Computed values

With PBE, we obtain for Ge₂InGa₃S₈ (space group C222) an enthalpy of formation of -0.33 eV per atom.

Calculations on In₇N₂P₃As₂ (space group Imm2) with PBE yield an enthalpy of formation of -0.04 eV per atom.

With r²SCAN, we obtain for YSc₅GaN₇ (space group Cm) (remark: doubtful: it includes the strain energy of another functional's geometry) an enthalpy of formation of -1.83 eV per atom.

Calculations on ZrSiO₄ (space group F222) with SevenNet-0+D3(BJ) (machine-learned potential) yield an enthalpy of formation of -2.94 eV per atom. Experimentally, ZrSiO4 (zircon, I41/amd) has a formation enthalpy of -2033.4 kJ/mol (298 K).

With PBEsol, we obtain for CoCuC₂ (space group Amm2) (remark: doubtful: it includes the strain energy of another functional's geometry) an enthalpy of formation of 0.79 eV per atom.

With PBEsol, we obtain for Co₃Ru₂Si₁₀ (space group I4/mmm) an enthalpy of formation of -0.48 eV per atom.

With PBEsol, we obtain for WNbS₂Te₂ (space group P6̄m2) (remark: doubtful: it includes the strain energy of another functional's geometry) an enthalpy of formation of -0.61 eV per atom.

With PBE, we obtain for Sr₄AlVO₈ (space group C2/m) an enthalpy of formation of -2.81 eV per atom.

With PBEsol, we obtain for Al₂PBi (space group R3m) an enthalpy of formation of -0.11 eV per atom.

Calculations on GaAlSe₃ (space group Cm) with PBEsol yield an enthalpy of formation of -0.62 eV per atom.

Calculations on CdSnO2 (space group P21/m) with MACE-MPA-0 (machine-learned potential) (remark: doubtful: it includes the strain energy of another functional's geometry) yield an enthalpy of formation of -1.23 eV per atom.

With PBEsol, we obtain for Zr3Ti2Si3 (space group P63/mcm) an enthalpy of formation of -0.92 eV per atom.

With r²SCAN, we obtain for CsRbH₂ (space group P4/mmm) an enthalpy of formation of -0.23 eV per atom.

With PBEsol, we obtain for B2NSb (space group P3m1) an enthalpy of formation of 0.71 eV per atom.

With LAK, we obtain for Sc₄Ru₂InAl (space group Pmmm) (remark: doubtful: it includes the strain energy of another functional's geometry) an enthalpy of formation of -0.64 eV per atom.

With PBE, we obtain for Ti₂IrPdSi₄ (space group Pm) (remark: doubtful: it includes the strain energy of another functional's geometry) an enthalpy of formation of -0.51 eV per atom.

With r²SCAN, we obtain for YPt2InBi (space group P4/nmm) an enthalpy of formation of -0.61 eV per atom.

With PBEsol, we obtain for SnGeSi₂O₈ (space group Imm2) an enthalpy of formation of -2.20 eV per atom.

With optB88-vdW, we obtain for GeSnSSe (space group R3m) an enthalpy of formation of -0.44 eV per atom.

With SevenNet-l3i5 (machine-learned potential), we obtain for Pb₂CGe (space group P3m1) an enthalpy of formation of 0.97 eV per atom.

With PET-OMAD-S (machine-learned potential), we obtain for Ga₆AlSb₂As₅ (space group Cm) an enthalpy of formation of -0.25 eV per atom.

With MACE-MPA-0 (machine-learned potential), we obtain for NbZrTa₂O₈ (space group P4̄m2) an enthalpy of formation of -2.77 eV per atom.

Calculations on In₂AsSb (space group P3m1) with PBE yield an enthalpy of formation of -0.15 eV per atom.

Calculations on Li₂TaNbO₆ (space group Pmm2) with SevenNet-l3i5 (machine-learned potential) yield an enthalpy of formation of -2.53 eV per atom.